DFT results

The reaction [C4H9S]* + Y(MeCp)3 → MeCp* + [C4H9S]Y(MeCp)2 (Y(MeCp)3 = tris(methylcyclopentadienyl)yttrium) at a full inhibitor layer of butanethiol (bound by BuSH → C4H9S* + ½ H2; 5.6 per nm²) on bare TiN(100) (1.78 nm² cell, gas at 10 Pa) was studied in transition-state theory on rev-vdW-DF2//r2SCAN+rVV10 (remark: not checked against measurements; an inhibitor lifts off the surface, over an unknown barrier; from a constrained structure, not a true saddle; its electronic state is in doubt; the reference layer relaxed to a lower form; with estimated vibrations), where its Arrhenius activation energy Ea with the adsorbed state as initial state, T = 250 °C equals 5.18 eV and its log10 of the first-order rate constant for reaction of the adsorbed species, in s⁻¹, at 250 °C equals -36.6. Within transition-state theory on r2SCAN+rVV10, the reaction OH* + Si(OH)(OtBu)3 → C12H27O4Si* + H2O (Si(OH)(OtBu)3 = tris(tert-butoxy)(hydroxy)silane) at a full inhibitor layer of (dimethylamino)trimethylsilane (bound by SiMe3(NMe2) + H* → SiC3H9* + C2H7N; 2.8 per nm²) on amorphous SiO2 with 4.1 OH per nm² (1.45 nm² cell, gas at 10 Pa) (remark: not checked against measurements; one patch of a glass that a learned potential made; the slab has a lower form; with estimated vibrations) is found to have an Arrhenius activation energy Ea with the adsorbed state as initial state, T = 250 °C of 2.71 eV, a log₁₀ of the Arrhenius prefactor for the surface reaction starting from the adsorbed state, in s⁻¹, at 250 °C of 12.6, a log10 of the first-order rate constant for reaction of the adsorbed species, in s⁻¹, at 250 °C of -13.5 and a log10 of the reaction probability at 250 °C of -27.2. The reaction [C8H17O3P]* + HfCl4 → Cl* + [C8H17O3P]HfCl3* at a full inhibitor layer of octylphosphonic acid (bound by OctPO3H2 + OH* → PC8H17O3* + H* + H2O; 5.0 per nm²) on a-HfO₂ slab with 6.7 surface OH per nm² (surface cell area 1.19 nm², p = 10 Pa) was studied in transition-state theory on r2SCAN+rVV10 (remark: not checked against measurements; one patch of a glass that a learned potential made; the reference layer relaxed to a lower form; the top may be a constrained point on the way into the layer; with estimated vibrations), where its Arrhenius activation energy Ea with the adsorbed state as initial state, T = 250 °C equals 1.64 eV, its log₁₀ of the Arrhenius prefactor for the surface reaction starting from the adsorbed state, in s⁻¹, at 250 °C equals 11.4, its log10 of the first-order rate constant for reaction of the adsorbed species, in s⁻¹, at 250 °C equals -4.4, its log10 of the reverse rate constant in s⁻¹ at 250 °C equals 4.8 and its log10 of the gross forward rate per site in s⁻¹ at 250 °C, not corrected for the reverse reaction equals -14.4. The reaction Ru(EtCp)2 → C14H17Ru* + H* (by C-H scission; Ru(EtCp)2 = bis(ethylcyclopentadienyl)ruthenium) at a full inhibitor layer of phenylphosphonic acid (bound by PhPO3H2 → PC6H6O3* + ½ H2; 1.9 per nm²) on clean (0001) surface of ruthenium (surface cell area 1.57 nm², p = 10 Pa) was studied in transition-state theory on rev-vdW-DF2//r2SCAN+rVV10 (remark: not checked against measurements; with estimated vibrations), where its Arrhenius activation energy Ea with the adsorbed state as initial state, T = 250 °C equals 1.75 eV, its log10 of the first-order rate constant for reaction of the adsorbed species, in s⁻¹, at 250 °C equals -4.1, its log10 of the reverse rate constant in s⁻¹ at 250 °C equals 10.9 and its log10 of the reaction probability at 250 °C equals -13.4. Within transition-state theory on optB88-vdW//r2SCAN+rVV10, the reaction HfCl4 → HfCl3* + Cl* at a full inhibitor layer of imidazole (bound by imidazole → C3H3N2* + ½ H2; 6.1 per nm²), less one molecule per cell, on clean (110) surface of tungsten (surface cell area 1.48 nm², p = 10 Pa) (remark: not checked against measurements; an unconfirmed saddle; the inhibitors move aside, over an unknown barrier; with estimated vibrations) is found to have an Arrhenius activation energy Ea with the adsorbed state as initial state, T = 250 °C of 0.32 eV, a log10 of the first-order rate constant for reaction of the adsorbed species, in s⁻¹, at 250 °C of 10.0, a log10 of the reverse rate constant in s⁻¹ at 250 °C of 10.2 and a log10 of the gross forward rate per site in s⁻¹ at 250 °C, not corrected for the reverse reaction of 4.1. Within transition-state theory on r2SCAN+rVV10, the reaction Ru(C6H6)(chd) → C12H13Ru* + H* (by C-H scission; Ru(C6H6)(chd) = (benzene)(1,3-cyclohexadiene)ruthenium) on clean (111) surface of copper (surface cell area 0.88 nm², p = 10 Pa) (remark: this method missed its lab check on sticking probabilities) is found to have an Arrhenius activation energy Ea with the adsorbed state as initial state, T = 250 °C of 0.74 eV, a log₁₀ of the Arrhenius prefactor for the surface reaction starting from the adsorbed state, in s⁻¹, at 250 °C of 12.6, a log10 of the first-order rate constant for reaction of the adsorbed species, in s⁻¹, at 250 °C of 5.5, a log10 of the reverse rate constant in s⁻¹ at 250 °C of 4.1 and a log10 of the reaction probability at 250 °C of -3.3.